Simulation summary

Q: What does PET-MAD-S 1.6 (machine-learned potential) give for MgHfPt2Sb2 (I-42d)?
A: The volume is 21.3 Å³ per atom.